crystal  symmetry  functional  result
Y3Mg2AgAu2In  Amm2, No. 38  r2SCAN  D(EF) with spin-orbit interaction 0.58 per eV per atom
CsK2SbF6  R3, No. 146  r2SCAN  energy above the convex hull 52 meV per atom; atomization energy per atom 3.82 eV per atom; density 3.63 g/cm3; formation energy per atom including spin-orbit coupling -2.795 eV per atom